Calculated properties

[r2SCAN with semicore states] low-density a-InGaZnO₄ model with ρ = 5.24 g·cm⁻³, O atom (bonded to 1 In, 1 Ga and 2 Zn at 1.87 to 2.21 Å), defect-free, melt-quenched sample 2 (remark: such values missed their lab check; a learned potential made the glass): ¹⁷O quadrupolar coupling constant C_Q = 3.27 MHz